Simulation summary

[LAK on r²SCAN geometries] amorphous In-Ga oxide (In:Ga = 1:1), Ga atom (bonded to 4 O at 1.80 to 1.85 Å), defect-free, quenched sample 6 (remark: such values missed their lab check; a learned potential made the glass; the sign means little, as η is near 1): C_Q (e²qQ/h) of ⁷¹Ga = 10.2 MHz
[r2SCAN] a-Ga2O3, Ga atom (bonded to 4 O; 3.32 Å from the defect) at an O vacancy with one H 2.3 Å away (charge -1; as H on metal; the missing O was bonded to 3 Ga; the metals nearest to the vacant site are Ga at 1.0 Å, Ga at 1.7 Å, Ga at 3.0 Å, Ga at 3.5 Å and Ga at 3.6 Å) (remark: such values missed their lab check; a learned potential made the glass; metals trap two of the electrons; includes a lasting rearrangement of the glass): C_Q (e²qQ/h) of ⁷¹Ga = 11.3 MHz, EFG asymmetry parameter η = 0.70
[HSE06 on r²SCAN geometries] amorphous In-Ga oxide (In:Ga = 1:5), Ga atom (bonded to 4 O; 2.86 Å from the defect) at interstitial H (charge +1; as a hydroxyl; nearest metals Ga at 2.3 Å, In at 2.4 Å, Ga at 2.5 Å, In at 2.7 Å and Ga at 2.8 Å) (remark: such values missed their lab check; a learned potential made the glass): C_Q (e²qQ/h) of ⁷¹Ga = -17.3 MHz
[HSE06 on r²SCAN geometries] a-GaZnO (Ga:Zn = 5:1), Ga atom (neighbours O at 1.81, 1.86, 1.94 and 2.18 Å; H at 1.68 Å; nearest metal Ga at 2.95 Å; 1.68 Å from the defect) at an O vacancy holding two H (charge +2; as one H on metal and a hydroxyl; the missing O was bonded to 3 Ga; nearest metals Ga at 1.9 Å, Ga at 2.0 Å, Ga at 2.1 Å, Zn at 3.0 Å and Ga at 3.1 Å) (remark: such values missed their lab check; a learned potential made the glass): C_Q (e²qQ/h) of ⁷¹Ga = -27.3 MHz, EFG asymmetry parameter η = 0.23
[HSE06 on r²SCAN geometries] amorphous Ga-Zn oxide (Ga:Zn = 1:5), Ga atom (bonded to 4 O; 3.16 Å from the defect) at an O vacancy holding one H (charge -1; as H on metal; the missing O was bonded to 1 Ga and 3 Zn; nearest metals Ga at 1.6 Å, Zn at 1.8 Å, Zn at 2.1 Å, Zn at 2.7 Å and Ga at 3.2 Å) (remark: such values missed their lab check; a learned potential made the glass; metals trap two of the electrons, and in HSE06 such forms are almost never as stable as charge +1): C_Q (e²qQ/h) of ⁷¹Ga = 17.3 MHz
[HSE06 on r²SCAN geometries] amorphous In-Ga-Zn oxide (In:Ga:Zn = 1:4:1), Ga atom (bonded to 5 O; to 6 O without the defect; 2.34 Å from the defect) at an O vacancy (charge +2; the missing O was bonded to 3 Ga; nearest metals Ga at 1.6 Å, Ga at 2.3 Å, Ga at 3.0 Å, Ga at 3.2 Å and Ga at 3.3 Å) (remark: such values missed their lab check; a learned potential made the glass; includes a lasting rearrangement of the glass): C_Q (e²qQ/h) of ⁷¹Ga = 7.2 MHz
[HSE06 on r²SCAN geometries] amorphous In-Ga oxide (In:Ga = 2:1), Ga atom (bonded to 5 O; 2.99 Å from the defect) at interstitial H (charge +1; as a hydroxyl; nearest metals In at 2.6 Å, In at 2.6 Å, In at 2.8 Å, Ga at 2.8 Å and Ga at 3.0 Å) (remark: such values missed their lab check; a learned potential made the glass): C_Q (e²qQ/h) of ⁷¹Ga = 20.2 MHz
[r2SCAN] amorphous oxide with a metal composition of In:Ga:Zn = 1:3:2, Ga atom (bonded to 5 O; 3.18 Å from the defect) at an O vacancy with one H 3.9 Å away (charge -1; as H on metal; the missing O was bonded to 1 Ga and 3 Zn; the metals nearest to the vacant site are Ga at 1.6 Å, Zn at 1.6 Å, Ga at 2.0 Å, Ga at 3.2 Å and Ga at 3.3 Å) (remark: such values missed their lab check; a learned potential made the glass; it may ionize in a larger cell; metals trap two of the electrons, and in HSE06 such forms are almost never as stable as charge +1): C_Q (e²qQ/h) of ⁷¹Ga = 17.2 MHz, EFG asymmetry parameter η = 0.86
[r²SCAN with semicore states] amorphous In-Ga-Zn oxide (In:Ga:Zn = 2:1:3), Ga atom (bonded to 4 O at 1.80 to 1.88 Å), defect-free, quenched sample 7 (remark: such values missed their lab check; a learned potential made the glass): C_Q (e²qQ/h) of ⁷¹Ga = -14.6 MHz
[LAK on r²SCAN geometries] amorphous In-Ga-Zn oxide (In:Ga:Zn = 1:3:6), Ga atom (bonded to 4 O; 3.24 Å from the defect) at an O vacancy holding one H (charge -1; as H on metal; the missing O was bonded to 1 Ga and 3 Zn; nearest metals Zn at 1.7 Å, Ga at 1.8 Å, Zn at 2.1 Å, Zn at 2.1 Å and Ga at 3.4 Å) (remark: such values missed their lab check; a learned potential made the glass; it may ionize in a larger cell; metals trap two of the electrons, and in HSE06 such forms are almost never as stable as charge +1): C_Q (e²qQ/h) of ⁷¹Ga = 15.5 MHz
[HSE06 on r²SCAN geometries] amorphous oxide with a metal composition of In:Ga:Zn = 2:3:1, Ga atom (bonded to 4 O; 2.33 Å from the defect) at an O vacancy holding two H (charge +2; as one H on metal and a hydroxyl; the missing O was bonded to 1 In and 2 Ga; nearest metals Ga at 1.9 Å, In at 1.9 Å, Ga at 3.1 Å, Ga at 3.2 Å and Ga at 3.6 Å) (remark: such values missed their lab check; a learned potential made the glass; includes a lasting rearrangement of the glass): C_Q (e²qQ/h) of ⁷¹Ga = 18.8 MHz
[r2SCAN] amorphous oxide with a metal composition of In:Ga:Zn = 1:1:4, Ga atom (bonded to 4 O; 2.88 Å from the defect) at interstitial H (charge -1; as a hydroxyl; nearest metals Zn at 2.3 Å, Zn at 2.5 Å, Zn at 2.5 Å, Zn at 2.6 Å and Ga at 2.9 Å) (remark: such values missed their lab check; a learned potential made the glass; it may ionize in a larger cell; metals trap two of the electrons, and in HSE06 such forms are almost never as stable as charge +1; includes a lasting rearrangement of the glass): C_Q (e²qQ/h) of ⁷¹Ga = 26.8 MHz, EFG asymmetry parameter η = 0.61
[HSE06 on r²SCAN geometries] amorphous InGaZnO4, Ga atom (bonded to 4 O; 3.53 Å from the defect) at an O vacancy with one H 2.4 Å away (charge -1; as H on metal; the missing O was bonded to 3 In and 1 Ga; the metals nearest to the vacant site are Ga at 1.4 Å, In at 1.9 Å, In at 2.1 Å, In at 2.5 Å and Ga at 3.4 Å) (remark: such values missed their lab check; a learned potential made the glass; it may ionize in a larger cell; metals trap two of the electrons, and in HSE06 such forms are almost never as stable as charge +1): C_Q (e²qQ/h) of ⁷¹Ga = 25.2 MHz
[HSE06 on r²SCAN geometries] amorphous Ga-Zn oxide (Ga:Zn = 2:1), Ga atom (with a share of the trapped electrons; neighbours O at 1.83, 1.89 and 1.90 Å; nearest metal Ga at 2.47 Å; 1.27 Å from the defect) at an O vacancy with one H 3.5 Å away (charge -1; as H on metal; the missing O was bonded to 2 Ga and 1 Zn; the metals nearest to the vacant site are Ga at 1.3 Å, Ga at 1.8 Å, Zn at 2.1 Å, Ga at 3.2 Å and Ga at 3.5 Å) (remark: such values missed their lab check; a learned potential made the glass; metals trap two of the electrons): C_Q (e²qQ/h) of ⁷¹Ga = 19.5 MHz, EFG asymmetry parameter η = 0.27
[HSE06 on r²SCAN geometries] amorphous oxide with a metal composition of In:Ga:Zn = 10:1:1, Ga atom (bonded to 5 O; 3.65 Å from the defect) at interstitial H (charge -1; as H on metal; nearest metals In at 1.7 Å, In at 2.0 Å, In at 3.1 Å, In at 3.5 Å and Ga at 3.7 Å) (remark: such values missed their lab check; a learned potential made the glass; usually not the lowest form at this charge): C_Q (e²qQ/h) of ⁷¹Ga = 21.5 MHz
[LAK on r²SCAN geometries] amorphous oxide with a metal composition of In:Ga:Zn = 1:2:1, Ga atom (bonded to 5 O; 3.97 Å from the defect) at interstitial H (charge +1; as a hydroxyl; nearest metals Ga at 2.4 Å, Ga at 2.4 Å, Zn at 2.6 Å, Zn at 2.7 Å and In at 2.8 Å) (remark: such values missed their lab check; a learned potential made the glass): C_Q (e²qQ/h) of ⁷¹Ga = 16.6 MHz
[r2SCAN] a-InGaO (In:Ga = 1:2), Ga atom (bonded to 4 O; 2.44 Å from the defect) at interstitial H (charge -1; as a hydroxyl; nearest metals Ga at 2.4 Å, In at 2.7 Å, Ga at 2.8 Å, Ga at 3.1 Å and Ga at 3.2 Å) (remark: such values missed their lab check; a learned potential made the glass; metals trap two of the electrons, and in HSE06 such forms are almost never as stable as charge +1; includes a lasting rearrangement of the glass): C_Q (e²qQ/h) of ⁷¹Ga = 11.8 MHz, EFG asymmetry parameter η = 0.69
[r²SCAN with semicore states] amorphous In-Ga-Zn oxide (In:Ga:Zn = 3:2:1), Ga atom (bonded to 4 O at 1.82 to 1.88 Å), defect-free, quenched sample 7 (remark: such values missed their lab check; a learned potential made the glass): C_Q (e²qQ/h) of ⁷¹Ga = -23.1 MHz
[LAK on r²SCAN geometries] amorphous In-Ga oxide (In:Ga = 3:1), Ga atom (bonded to 5 O; to 4 O without the defect; 3.67 Å from the defect) at an O vacancy (charge +2; the missing O was bonded to 2 In and 2 Ga; nearest metals Ga at 2.3 Å, In at 2.3 Å, Ga at 2.4 Å, In at 2.6 Å and Ga at 3.4 Å) (remark: such values missed their lab check; a learned potential made the glass; includes a lasting rearrangement of the glass): C_Q (e²qQ/h) of ⁷¹Ga = 12.3 MHz
[LAK on r²SCAN geometries] amorphous Ga-Zn oxide (Ga:Zn = 1:1), Ga atom (bonded to 5 O at 1.83 to 2.08 Å), defect-free, quenched sample 8 (remark: such values missed their lab check; a learned potential made the glass): C_Q (e²qQ/h) of ⁷¹Ga = -21.5 MHz